PBE+D3 run on spinel CdCr2O4 [Fd-3m] finished: highest Γ-point phonon frequency including LO-TO splitting = 659 cm⁻¹
PBE+D3 run on rock-salt SrSe finished: highest Γ-point phonon frequency including LO-TO splitting = 201 cm⁻¹, zone-center LO phonon frequency = 201 cm⁻¹ [measured: zone-centre LO phonon = 201 cm⁻¹]